First-principles data

Calculations on the band of the antisymmetric C-H stretch of CH3 bonded to Si (6 modes per cell) at the reacting site after the step O-H* + SiMe3(NMe2) → O-SiMe3* + HNMe2 on hydroxylated (001) face of monoclinic-phase ZrO2 with bridge-bonded OH at an areal density of 7.5 nm⁻² (1.1 nm² per periodic cell) with r2SCAN+rVV10 (remark: such values missed their lab check in r2SCAN+rVV10; the product may have lower forms) yield a harmonic wavenumber (intensity-weighted mean) of 3089 cm-1, an anharmonic wavenumber (Morse estimate) of 2962 cm-1 and a harmonic wavenumber with D in place of H of 2285 cm-1. With DFT-r2SCAN, we obtain for an O atom (bonded to 1 Ga and 2 Zn; 3.66 Å from the defect) at an O vacancy (charge +2; the missing O was bonded to 2 Ga and 1 Zn; nearest metals Ga at 1.8 Å, Zn at 2.5 Å, Ga at 2.6 Å, Ga at 2.7 Å and Ga at 3.4 Å) in non-crystalline Ga-Zn oxide of metal composition Ga:Zn = 1:1 (remark: such values missed their lab check; a learned potential made the glass; includes a lasting rearrangement of the glass) a quadrupole coupling C_Q of ¹⁷O of 5.00 MHz and a field-gradient asymmetry η of 0.72.